According to r2SCAN meta-GGA, the indium gallium arsenide In2GaAs3 (R3) has a calculated HOMO-LUMO gap of 0.144 eV.
According to HSE06 hybrid DFT, Pt substituting for Fe in Ta4FeP (P4/mcc) (1 in 4) has an average DOS within approximately ±0.4 eV of the Fermi level of 0.487 states/eV per atom.
At the r²SCAN+D3(BJ)+SOC level, the (11-20) surface of strontium copper germanide SrCuGe (P-6m2) (film thickness 10.4 Å) shows an average DOS within approximately ±0.2 eV of the Fermi level of 0.647 states/eV per atom.
According to LAK, intermetallic CoPtSn8 (C222) (remark: doubtful: it includes the strain energy of another functional's geometry) has an enthalpy of mixing ΔH_mix from the Ccce end members PtSn4 and CoSn4 of 8.975 meV per atom.
At the HSE03 level, GeSb2Se4 (R3m) shows a calculated E_gap of 0.3 eV.
According to r2SCAN meta-GGA, the Se(P) defect in titanium phosphide Ti4P3 (I-43d) (on 1 of 12 sublattice sites) has a length of lattice vector a of 7.438 angstrom, a mean dopant-site bond length (CN = 8) of 2.653 angstrom and a volumetric strain based on volume per atom of 1.054 %.
At the HSE06 hybrid DFT level, the (001) surface of MnBiSe2Br (Pnma) (film thickness 12.7 Å) (remark: not the ground state) shows a largest single-site spin moment (m_max) of 4.627 Bohr magnetons.
At the AM05 level, intermetallic LaPdHg (P31m) shows an average DOS within approximately ±0.4 eV of the Fermi level of 0.698 states/eV per atom.
According to DFT (PBEsol), Zn substituting for Al (next to 8 Al and 4 Rh) in Rh2Al5 (P63/mmc) (1 in 20) has a substitutional energy of 0.6 eV.
At the B1WC level, the Te(Se) defect (site 1 of 2) in CuBSe2 (Pna2_1) (on 1 of 16 sublattice sites) shows a calculated largest eigenvalue gap in the neighborhood of the Fermi level of 2.573 eV and a calculated HOMO-LUMO gap of 2.573 eV.
According to HSE06 hybrid DFT, intermetallic WMoRuNi (Pmmm) has an average DOS within approximately ±0.4 eV of the Fermi level of 0.453 states/eV per atom.
According to SevenNet-l3i5 (machine-learned potential), the Mo(Se) defect (site 2 of 2) in 3R-GaSe (on 1 of 14 sublattice sites) (remark: doubtful: it includes the strain energy of another functional's geometry) has a substitutional energy of 4.4 eV.
At the DFT-LDA level, the (001) surface of intermetallic CrNi4 (I4/m) (film thickness 6.9 Å) shows a WF of 5.0 eV.
At the HSE06 hybrid DFT level, the (010) surface of tantalum nickel phosphide TaNiP (Pnma) (film thickness 7.1 Å) shows a calculated E_gap of 0.0 eV.
At the DFT (PBEsol) level, the (001) surface of sodium rhenium fluoride NaReF6 (Fm-3m) (film thickness 4.2 Å) shows a WF of 5.5 eV.
According to MACE-MPA-0 (machine-learned potential), the (11-20) surface of intermetallic CoCu5Al (R3m) (film thickness 6.4 Å) has an E_surf of 1.4 J/m2.